According to LAK on r2SCAN geometries, an O vacancy holding one H (charge 0; as H on metal; the missing O was bonded to 3 Ga; nearest metals Ga at 1.7 Å, Ga at 1.8 Å, Ga at 1.9 Å, Ga at 3.3 Å and Ga at 3.3 Å) in amorphous Ga2O3 (remark: not checked against measurements; a learned potential made the glass; this form is never the stable one in HSE06) has a standard deviation of the whole ESR pattern from In, Ga and H hyperfine splittings of 120.8 mT, a standard deviation of the whole ESR pattern from In, Ga and H hyperfine splittings (without the nucleus that adds most) of 24.3 mT and a participation ratio of the spin (as a share of a cell of about 180 atoms) of 0.031.

According to r2SCAN+rVV10, the reaction SiMe3(NMe2) → C5H14NSi* + H* (by C-H scission; SiMe3(NMe2) = (dimethylamino)trimethylsilane) on bare C54-TiSi2(001) (1.57 nm² cell) (remark: this method missed its lab check on barriers; the slab has a lower form) has a transition-state energy (relative to the separated reactants) of -0.24 eV.

At the rev-vdW-DF2//r2SCAN+rVV10 level, the reaction Ru(PhEt)(Et-chd) → Ru(PhEt)* + Et-chd (Ru(PhEt)(Et-chd) = (1-ethyl-1,4-cyclohexadiene)(ethylbenzene)ruthenium) at a full inhibitor layer of butylphosphonic acid (bound by BuPO3H2 + OH* → PC4H10O3* + H2O; 3.4 per nm²) on a-SiO₂ (4.1 OH/nm²) (1.45 nm² supercell) (remark: not checked against measurements; a spectator ligand has slipped on or left its metal; one patch of a glass that a learned potential made; the slab has a lower form) shows a reaction energy (from the separated reactants to the separated products) of 3.69 eV.

According to transition-state theory on optB88-vdW//r2SCAN+rVV10, the reaction O-[C3H9Si]* + MoCl5 → O-MoCl4* + [C3H9Si]Cl at a full inhibitor layer of (dimethylamino)trimethylsilane (bound by SiMe3(NMe2) + H* → SiC3H9* + C2H7N; 3.0 per nm²) on hydroxylated monoclinic ZrO2(-111), with 4.5 bridging OH per nm² (1.33 nm² cell, gas at 10 Pa) (remark: not checked against measurements; a higher saddle may lie on the way; a surface atom is drawn up, over an unknown barrier; an unconfirmed saddle; other bonds change too; with estimated vibrations) has a Arrhenius activation energy of the reaction from the adsorbed state (400 °C) of 0.64 eV, a log10 of the rate constant of the reaction from the adsorbed state in s⁻¹ (400 °C) of 7.2, a log10 of the reverse rate constant in s⁻¹ (400 °C) of 0.9 and a log10 of the reaction probability per collision (400 °C) of -6.3.

According to r2SCAN, amorphous indium-tin-zinc oxide with a cation ratio of In:Sn:Zn = 4:1:1 (remark: a learned potential made the glass; not checked against measurements) has a share of O atoms with coordination number 2 of 0 %, a share of O atoms with coordination number 3 of 37 %, a share of O atoms with coordination number 4 of 62 % and a share of O atoms with coordination number 5 of 0 %.

At the RPBE ΔSCF on r2SCAN+rVV10 geometries level, a Br atom (bonded to Al) of intact adsorbed AlBr3 on pristine Cu(111) (areal coverage of 1.14 per square nanometer) (remark: its lab check passed, but had no case like this) shows a core-level Br 3d5/2 binding energy (from the Fermi level, calibrated to one measured line) of 69.05 eV.

According to r2SCAN, an In interstitial defect in anatase TiO₂ (in the lowest-energy configuration along its migration path) (remark: not checked against measurements) has a lowest principal value of the elastic dipole (positive if it expands the crystal) (charge +3, Fermi level at the valence band top) of 25.8 eV, a middle principal value of the elastic dipole (positive if it expands the crystal) (charge +3, Fermi level at the valence band top) of 35.6 eV and a highest principal value of the elastic dipole (positive if it expands the crystal) (charge +3, Fermi level at the valence band top) of 36.5 eV.

According to ωB97M-V//ωB97X-D3(BJ), the gas-phase reaction GeH₂I⁻ → GeHI + H⁻ (remark: not checked against measurements) has a dissociation energy at 0 K of 3.69 eV.

At the HSE06 ΔSCF on r2SCAN geometries level, an As monovacancy in cubic GaAs (charge +1, atom: Ga with 3 As at 2.50 to 2.60 Å and 1 Ga at 3.01 Å, 2.0 Å from the defect) (remark: such values missed their lab check, which had only other elements; one k-point can split like atoms by about 0.3 eV) shows a core-level Ga 2p binding-energy shift (relative to the perfect crystal) of 0.07 eV.

According to transition-state theory on rev-vdW-DF2//r2SCAN+rVV10, the reaction Cl* + BuSH → SBu* + HCl (BuSH = butanethiol) on Cl-terminated Si(100)-(2×1), one Cl per surface dimer atom (1.18 nm² periodic slab, gas held at 10 Pa) (remark: this method missed its lab check on sticking probabilities; the saddle covers only part of the step) has a Arrhenius activation energy of the reaction from the adsorbed state (250 °C) of 0.63 eV, a log10 of the rate constant of the reaction from the adsorbed state in s⁻¹ (250 °C) of 4.8, a log10 of the reverse rate constant in s⁻¹ (250 °C) of 10.2 and a log10 of the reaction probability per collision (250 °C) of -9.6.

According to HSE06-D3(BJ) on r2SCAN+rVV10 geometries, a bilayer of GaSe-type Ga2SSe (Se-Ga-Ga-S from the bottom) on H-MoTe2 sliding from AbA BccB to AbA CaaC stacking (sites lettered from the bottom, anions in capitals, strained to a common lattice) (remark: not checked against measurements) has a change in the electrostatic potential step (vacuum above minus below) of 53.9 mV and a switchable 2D polarization (half the magnitude of the change in the vertical dipole per area) of 0.239 pC/m.

At the scalar-relativistic r2SCAN level, the He–O pair (neutral atoms, isolated) (energetically most favorable electronic state identified) shows a highest occupied orbital energy (0.05 Å apart) of -13.89 eV, a highest occupied orbital energy (0.07 Å apart) of -13.63 eV, a highest occupied orbital energy (0.1 Å apart) of -13.10 eV, a highest occupied orbital energy (0.125 Å apart) of -12.67 eV, a highest occupied orbital energy (0.15 Å apart) of -12.31 eV and a highest occupied orbital energy (0.2 Å apart) of -11.81 eV.

According to ωB97M-V//ωB97X-D3(BJ), the gas-phase dissociative ionization e⁻ + HfCpF → HfCp + F⁺ + 2 e⁻ (remark: not checked against measurements; spin-contaminated) has a thermochemical threshold energy at 0 K of 24.36 eV.

According to LAK on r2SCAN geometries, an O atom (bonded to 3 In and 1 Zn; 3.00 Å from the defect) at an O vacancy (charge +2; the missing O was bonded to 2 In and 1 Ga; nearest metals In at 2.3 Å, In at 2.3 Å, Ga at 2.4 Å, Zn at 2.6 Å and Zn at 3.4 Å) in amorphous 4:2:3 indium-gallium-zinc oxide (remark: such values missed their lab check; a learned potential made the glass) has a quadrupole coupling C_Q of ¹⁷O of -2.64 MHz.

According to RPBE on r2SCAN geometries, aluminum in place of an molybdenum atom in amorphous MoN (sample mean, one value per site) (remark: not checked against measurements; a learned potential made the glass) has a substitution energy (against bulk Al and bulk Mo) of -0.25 eV.

At the PBEsol on HSE06 geometries level, a pair made of a Si monovacancy and a Ge monovacancy in zinc blende SiGe (an ordered alloy, charge -1, spin 1/2, about C1 symmetry, nucleus: Ge with 3 Si at 2.39 to 2.41 Å, with the most spin) (remark: the ground state is unsure; sensitive to the k-mesh) shows a net spin on the atom (in its Voronoi cell) of 0.101 electrons.

At the transition-state theory on optB88-vdW//r2SCAN+rVV10 (no better than guessing on published processes) level, the initial uptake of methoxo(methyl)bis(methylcyclopentadienyl)hafnium after the inhibitor butanethiol (100 Pa; a layer with a one-molecule gap in each cell wherever it stays) on bare copper(111) versus amorphous HfO₂, OH coverage 6.7 nm⁻² (under 10 Pa of precursor) (remark: r2SCAN+rVV10 missed its lab check on sticking probabilities; first steps on ideal surfaces, not a film's selectivity; one patch of a glass that a learned potential made; the limits are for a further step that takes 1 s or no time; this approach missed its lab check on selectivity; uptake on Cu(111) is rough; uptake on HfO2 may be too low) shows a lower limit of log10 of the uptake rate on Cu(111) over that on HfO2 (250 °C) of -25.2 and a upper limit of log10 of the uptake rate on Cu(111) over that on HfO2 (250 °C) of -23.5.

According to transition-state theory on rev-vdW-DF2//r2SCAN+rVV10, the reaction Ru(tmm)(CO)3 → C7H5O3Ru* + H* (by C-H scission; Ru(tmm)(CO)3 = tricarbonyl(trimethylenemethane)ruthenium) at a full inhibitor layer of acetylacetone (enol) (bound by Hacac → C5H7O2* + ½ H2; 3.3 per nm²) on bare Mo(110) surface (1.54 nm² periodic slab, gas held at 10 Pa) (remark: not checked against measurements; assumes that the H is carried off; with estimated vibrations) has a log10 of the net rate per site in s⁻¹, ignoring competing reactions (150 °C) of -32.3, a log10 of the net rate per site in s⁻¹, ignoring competing reactions (250 °C) of -26.7 and a log10 of the net rate per site in s⁻¹, ignoring competing reactions (350 °C) of -22.9.

According to rev-vdW-DF2, the reaction C2H2* → 2 CH* on Mo/N-terminated β-Mo2N(001) (remark: this method missed its lab check) has an activation barrier from the adsorbed reactant of 1.59 eV and an energy of the transition state relative to the gas-phase reactant of -1.17 eV.

At the DD-PBE0 on r2SCAN geometries level, an additional Al atom dissolved in a-SiC:H (42% H) (charge state q = 0, lowest-energy site per supercell, averaged over supercells) (remark: not checked against measurements; the glass is a bond-switching model) shows a solution energy (against a free Al atom) of -1.98 eV.

According to LAK on r2SCAN geometries, an O atom (neighbours Zn at 1.96 Å (which has 4 O), In at 2.09 Å (6 O), In at 2.17 Å (3 O), In at 2.55 Å (6 O); 4.23 Å from the defect) at an O vacancy holding one H (charge 0; as H on metal; the missing O was bonded to 2 In, 1 Ga and 1 Zn; nearest metals Ga at 2.0 Å, In at 2.1 Å, In at 2.2 Å, Zn at 2.4 Å and In at 3.4 Å) in amorphous 5:1:3 indium-gallium-zinc oxide (remark: not checked against measurements; a learned potential made the glass; this form is never the stable one in HSE06) has an isotropic ¹⁷O hyperfine coupling of -28.8 MHz, a principal ¹⁷O hyperfine value (smallest in size) of -18.9 MHz, a principal ¹⁷O hyperfine value (middle in size) of -19.1 MHz and a principal ¹⁷O hyperfine value (largest in size) of -48.5 MHz.

According to ωB97M-V//r2SCAN+rVV10, the reaction GaCl* + F* + SiCl4(g) → GaCl2* + SiFCl3(g) at the added Ga atom (originally bonded to 6 F) on GaF₃(01-12) carrying one additional GaF₃ formula unit (2.01 nm² surface cell) (remark: not checked against measurements) has a reaction energy of the ligand's uptake of -0.68 eV.

At the DD-PBE0 on HSE06 geometries level, substitutional Tc on the Ga site in InGaZnO₄ in #10 (Ga and Zn ordered in rows, charge +3, spin 1/2, about Cs symmetry, nucleus: In with 6 O at 2.11 to 2.37 Å, 3.7 Å from the atom with the most spin, mean of 2 alike) (remark: the sign means little, as η is near 1) shows a quadrupole coupling eQVzz/h of ¹¹⁵In of 188 MHz.

According to harmonic transition-state theory on rev-vdW-DF2, the reaction Ti(N(CH3)2)2* → Ti(N(CH3)2)* + N(CH3)2* on Si/Ti-terminated Ti5Si3(0001) (remark: this method missed its lab check on barriers; the program warned about an electronic state) has a log10 of the forward rate constant in s⁻¹ (200 °C) of 5.4, a log10 of the forward rate constant in s⁻¹ (300 °C) of 6.7, a log10 of the forward rate constant in s⁻¹ (400 °C) of 7.6 and a log10 of the backward rate constant in s⁻¹ (300 °C, per site at unit coverages) of 7.0.

According to r2SCAN with HSE06 band edges, substitutional Ni in diamond-cubic Ge in #227 (remark: an unsure finite-size correction; spin-orbit coupling matters here, and is left out; less sure for a partly filled d or f shell; a charge may not be stable; this method missed its lab check) has a transition level above valence band (-1/-2) of 0.61 eV and a transition level below conduction band (-1/-2) of 0.14 eV. In experiments on Ge (Fd-3m), the defect level above the valence band is 0.22 eV (for Ni, double acceptor, first ionisation level) and the defect level below the conduction band is 0.299 eV (for Ni, double acceptor, substitutional, -/2-, DLTS).

At the transition-state theory on rev-vdW-DF2//r2SCAN+rVV10 level, the reaction WCl5 → WCl4* + Cl* (dissociative adsorption) on bare Ir(111) surface (1.02 nm² surface cell) (remark: r2SCAN+rVV10 missed its lab check on barriers) shows a log10 of the rate constant of crossing the barrier in s⁻¹ (from the adsorbed state, 100 °C) of 9.4, a log10 of the rate constant of crossing the barrier in s⁻¹ (from the adsorbed state, 200 °C) of 10.1, a log10 of the rate constant of crossing the barrier in s⁻¹ (from the adsorbed state, 300 °C) of 10.6 and a log10 of the rate constant of crossing the barrier in s⁻¹ (from the adsorbed state, 400 °C) of 10.9.

According to HSE06 (relaxed in HSE06) + transition-state theory with r2SCAN prefactors, V_O in amorphous In-Ga-Zn-O (In:Ga:Zn = 3:1:1 at. ratio) (structure 1, 168 atoms per cell) (remark: a learned potential made the glass; not checked against measurements) has a log10 of the defect's diffusivity in cm²/s (charge +2, at 100 °C) of -19.5, a log10 of the defect's diffusivity in cm²/s (charge +2, at 200 °C) of -15.5, a log10 of the defect's diffusivity in cm²/s (charge +2, at 300 °C) of -12.9 and a log10 of the defect's diffusivity in cm²/s (charge +2, at 400 °C) of -11.1.

At the B2GP-PLYP-D3(BJ)//ωB97X-D3(BJ) level, the gas-phase dissociative ionization e⁻ + SiH2(NEt2)2 → SiH(NEt2)2⁺ + H + 2 e⁻ (remark: not checked against measurements) shows a thermochemical threshold energy at 0 K of 8.95 eV.

At the ωB97X-D3(BJ) level, the gas-phase oxidative addition Rh(acac) + N2H4 → Rh(acac)(NH2)2 (acac: acetylacetonate) (remark: a ground state's spin is unsure) shows a Hirshfeld charge on the Rh in the first reactant of 0.36 e.

According to r2SCAN+rVV10, AlMe3 adsorbed on β-Si3N4(10-10) with 4.5 NH2 and 4.5 NH per nm² (undissociated, 0.76 molecules/nm²) has a net Bader charge on the adsorbate of -0.01 e and a vacuum level shift on adsorption of 0.64 eV.

According to HSE06 on r2SCAN geometries, an O atom (bonded to 2 In and 2 Zn at 1.94 to 2.18 Å) in amorphous 3:1:2 indium-gallium-zinc oxide (defect-free, melt-quenched sample 1) (remark: such values missed their lab check; a learned potential made the glass) has a quadrupole coupling C_Q of ¹⁷O of 2.22 MHz.

According to detailed balance with unit sticking on optB88-vdW//rev-vdW-DF2, Al(N(CH3)2)2Cl adsorbed on Al-terminated Al3Ta(110) (remark: the same calculation in rev-vdW-DF2 missed its lab check on binding energies) has a log10 of the desorption rate constant in s⁻¹ (200 °C) of -12.6, a log10 of the desorption rate constant in s⁻¹ (300 °C) of -6.9 and a log10 of the desorption rate constant in s⁻¹ (400 °C) of -3.0.